First-principles data

crystal, symmetry, theory, bulk modulus [GPa]
Lu2Mg5O8 (lutetium magnesium oxide), I4/mmm, DFT (r2SCAN), 158
SrScSb (strontium scandium antimonide), I4/mmm, DFT (r2SCAN), 47
NaBC6, P-6, DFT (r2SCAN), 107
ordered Ta0.25Nb0.75N, P-6m2, DFT (r2SCAN), 339
intermetallic Ba2LaYPd4, Pmm2, DFT (r2SCAN), 32
KLiCuPO4, P32, DFT (r2SCAN), 59
intermetallic MgTiOsIr, F-43m, DFT (r2SCAN), 213
Zr2(CN2)N2, P63/mmc, DFT (r2SCAN), 170
La17GdO24Cl6, P1, DFT (r2SCAN), 70
K2Zn2PdO4 (potassium zinc palladium oxide), P42/m, DFT (r2SCAN), 49
Sc2WO6 (scandium tungsten oxide), P2/c, r2SCAN+U, 187
Nb3Se4, P63/m, DFT (r2SCAN), 77
ordered InSb0.25As0.75, P-43m, r2SCAN+rVV10, 56
intermetallic CoGa2Al, Cmcm, DFT (r2SCAN), 119
inverse Heusler Fe2CoGe, -, DFT (r2SCAN), 180
CdIn2GeN4, Pmn21, r2SCAN+rVV10, 154
CeHf2ON3, Pnma, DFT (r2SCAN), 196
intermetallic Sc2Co3Al9, C2/c, DFT (r2SCAN), 128
Ca5Si2O8F2, P21/c, DFT (r2SCAN), 94
Ac2NTe, P4/nmm, DFT-PBEsol, 59
intermetallic CoGa2, Fddd, DFT (r2SCAN), 137
ZnFe2(SeO4)4, P-1, r2SCAN+U, 29
Ir15Ga16, Cmmm, DFT (r2SCAN), 235
Na3CrGe12Te16, R3m, DFT (r2SCAN), 27